transition-state theory on rev-vdW-DF2//r²SCAN+rVV10 predicts that the etch step (*Si)(*SiH)2SiH + NH3(g) → (*SiH)2SiH(NH2) + *SiH (NH3 breaking the Si-Si back bond) on Si(110), with one H on each top Si atom (1.25 nm² cell) (remark: r2SCAN+rVV10 missed its lab check on barriers) has a log10 of the rate of crossing the barrier in s⁻¹ (from the gas at 1 Torr, per free site, 25 °C) of -12.2, a log10 of the rate of crossing the barrier in s⁻¹ (from the gas at 1 Torr, per free site, 250 °C) of -6.0, a log10 of the rate of crossing the barrier in s⁻¹ (from the gas at 1 Torr, per free site, 600 °C) of -2.6 and a log10 of the rate constant of crossing the barrier in s⁻¹ (from the adsorbed state, 25 °C) of -6.6.
r2SCAN meta-GGA predicts that an O atom (bonded to 2 Ga and 1 Zn; 3.53 Å from the defect) at an O vacancy (charge 0; the missing O was bonded to 1 In and 3 Ga; nearest metals Ga at 1.8 Å, Ga at 2.3 Å, Ga at 2.3 Å, In at 2.4 Å and Ga at 3.6 Å) in amorphous InGaZnO4 (remark: such values missed their lab check; a learned potential made the glass; it may ionize in a larger cell) has a quadrupole coupling C_Q of ¹⁷O of 5.46 MHz and a field-gradient asymmetry η of 0.51.
rev-vdW-DF2//r²SCAN+rVV10 gives the reaction O-H* + Ru(EtCp)(dmpd) → O-Ru(dmpd)* + EtCpH (Ru(EtCp)(dmpd) = (2,4-dimethylpentadienyl)(ethylcyclopentadienyl)ruthenium) on amorphous SiO2 with 4.1 OH per nm² (1.45 nm² cell) (remark: r2SCAN+rVV10 missed its lab check on barriers; an approximate top, which may be no true saddle; one patch of a glass that a learned potential made; the saddle may be that of another motion; the slab has a lower form) an activation barrier (from the adsorbed state) of 1.38 eV and a transition-state energy (relative to the separated reactants) of 0.25 eV.
rev-vdW-DF2 predicts that MoCp(CO)2(NO) adsorbed on Mo(321) precovered with 1.8 (Cp) per nm² (supercell area of 1.67 nm²) (remark: this method missed its lab check on clean surfaces; an adsorbed state may be short-lived) has an adsorption energy (negative if bound) of -5.62 eV.
rev-vdW-DF2//r²SCAN+rVV10 predicts that the reaction O-H* + Hf(MeCp)2Me(OMe) → O-Hf(MeCp)2Me* + MeOH (Hf(MeCp)2Me(OMe) = methoxo(methyl)bis(methylcyclopentadienyl)hafnium) at a full inhibitor layer of butanethiol (bound by BuSH + OH* → C4H9S* + H2O; 3.3 per nm²) on amorphous HfO2 surface with an OH density of 6.7 nm⁻² (surface cell area 1.19 nm²) (remark: not checked against measurements; a surface atom is drawn up, over an unknown barrier; one patch of a glass that a learned potential made; other bonds change too; the separated products may be too high) has a reaction energy (from the separated reactants to the separated products) of 0.77 eV.
r²SCAN+rVV10//rev-vdW-DF2 predicts that the reaction Ru(CH2CHCHCH2)(PhEt)* → Ru(CH2CHCHCH2)* + PhEt* on Ru(10-15) (PhEt: ethylbenzene) (remark: this method puts whole depositions too far uphill) has a reaction energy (each species adsorbed separately) of -1.80 eV.
one-shot HSE06 on r²SCAN+rVV10 orbitals and geometries predicts that an antipolar o-ZrO2 (211) film (Pbca, freestanding, 5 cation layers thick) (bare slab, Miller indices for a 10.1 × 5.3 × 5.1 Å cell) (remark: this method missed its lab check; the k-mesh can miss a band edge) has an ionisation energy (from the bulk band edge, mean of both faces) of 8.17 eV.